(001)-oriented polar orthorhombic Hf0.5Zr0.5O2 (space group Pca2_1) between short-circuited titanium-terminated TiN(111) electrodes, 8 cation planes thick, ordered alloy, rock-salt TiN strained to fit the film, abrupt single-domain model, polarization counted from cubic fluorite, with Nb in place of all the outermost cations and 1/2 O added for each outermost cation at its top interface, at the top electrode by TASK on r²SCAN+rVV10 geometries (remark: the same calculation in r2SCAN+rVV10 missed its lab check; includes any change in the interface's bonding) => electron barrier change ΔΦn upon polarization switching (away from the electrode minus toward it) 0.29 eV